Calculated properties

MACE-MPA-0 (machine-learned potential) run on Mn5Si3-type pentatantalum trisilicide finished: total energy with respect to the Fmmm structure = 95.26 meV per atom